DFT results

Calculations on orthorhombic Na5CoO4 [Pbca, no. 61] with r2SCAN+U yield a density of states effective mass for electrons of 21 mₑ, an effective density of states at the conduction band edge at 300 K of 2.5e+21 cm^-3, a splitting between the lowest CB and the next like-spin CB of 0.00 eV, a hole eff. mass of 9.7 mₑ, a density of states effective mass of holes of 7.3 mₑ and an effective density of states for holes at T = 300 K of 4.9e+20 cm^-3.
With r2SCAN+U, we obtain for monoclinic MnGeF4 [C2/c, no. 15] a density of states effective mass for electrons of 3.9 mₑ, an effective density of states at the conduction band edge at 300 K of 1.9e+20 cm^-3, a splitting between the lowest CB and the next like-spin CB of 0.00 eV, a hole eff. mass of 5.3 mₑ, a density of states effective mass of holes of 7.2 mₑ and an effective density of states for holes at T = 300 K of 4.9e+20 cm^-3.
Calculations on orthorhombic NaSb3O4Br2 [Amm2, no. 38] with DFT (r2SCAN) yield a density of states effective mass for electrons of 0.65 mₑ, an effective density of states at the conduction band edge at 300 K of 1.3e+19 cm^-3, an energy separation to the next conduction band of 0.57 eV, a hole eff. mass of 1.2 mₑ, a density of states effective mass of holes of 2.0 mₑ and an effective density of states for holes at T = 300 K of 7e+19 cm^-3.
Calculations on K2UO2F4 [C2/m] with DFT (r2SCAN) yield a density of states effective mass for electrons of 35 mₑ, an effective density of states at the conduction band edge at 300 K of 5.2e+21 cm^-3, an energy separation to the next conduction band of 0.28 eV, a density of states effective mass of holes of 36 mₑ, an effective density of states for holes at T = 300 K of 5.4e+21 cm^-3 and an energy separation between the two highest valence bands of 0.72 eV.
With r2SCAN+U, we obtain for orthorhombic GdMnGe2O7 [Cmme, no. 67] a density of states effective mass for electrons of 14 mₑ, an effective density of states at the conduction band edge at 300 K of 1.3e+21 cm^-3, a splitting between the lowest CB and the next like-spin CB of 1.70 eV, a hole eff. mass of 2.3 mₑ, a density of states effective mass of holes of 3.8 mₑ and an effective density of states for holes at T = 300 K of 1.8e+20 cm^-3.
With r2SCAN+rVV10, we obtain for tetragonal PbF4 [I4/mmm, no. 139] a density of states effective mass for electrons of 0.65 mₑ, an effective density of states at the conduction band edge at 300 K of 1.3e+19 cm^-3, a hole eff. mass of 6.7 mₑ, a density of states effective mass of holes of 13 mₑ, an effective density of states for holes at T = 300 K of 1.2e+21 cm^-3 and an energy separation between the two highest valence bands of 0.00 eV.
Calculations on Cs4InAsCl12 [P4/mmm] with r2SCAN+rVV10 yield a density of states effective mass for electrons of 1.3 mₑ, an effective density of states at the conduction band edge at 300 K of 3.6e+19 cm^-3, an energy separation to the next conduction band of 3.63 eV, a hole eff. mass of 2.5 mₑ, a density of states effective mass of holes of 3.8 mₑ and an effective density of states for holes at T = 300 K of 1.8e+20 cm^-3.
With r2SCAN+rVV10, we obtain for CsYZnTe3 [Cmcm] a density of states effective mass for electrons of 1.2 mₑ, an effective density of states at the conduction band edge at 300 K of 3.1e+19 cm^-3, an energy separation to the next conduction band of 0.21 eV, a hole eff. mass of 0.46 mₑ, a density of states effective mass of holes of 0.75 mₑ and an effective density of states for holes at T = 300 K of 1.6e+19 cm^-3.